DFT results

1. TaAlBa2O6 [P4/mmm]: GGA-PBE static permittivity 49